Simulation summary

- Ag2Sn in I4/mmm: DFT (r2SCAN) ε2^inter(0.5 eV) 52, ε2^inter(0.75 eV) 36, ε2^inter(1 eV) 20, ε2^inter(1.25 eV) 16, ε2^inter(1.5 eV) 14, ε2^inter(2 eV) 17
- ScCoRh₂Ga₄ in R-3m: DFT (r2SCAN) bulk modulus K 124 GPa